Ta$_4$W$_3$Nb$_2$ (P-3m1), in the Nb$_2$W$_3$Mo$_4$ lattice by HSE12s => N(E) within ~0.2 eV of E$_F$ 0.748 states/eV per atom